Simulation summary

Crystal & Space group & Functional & r2SCAN electron mean free path at 300 K [nm] \\
\hline
RuIr2 & Immm & phonons alone in r²SCAN, at 300 K & 6.9 \\
TaNbSe & P4/nmm & phonons alone in r²SCAN, at 300 K & 3.4 \\
Hf3CN2 & Immm & phonons alone in r²SCAN, at 300 K & 8.0 \\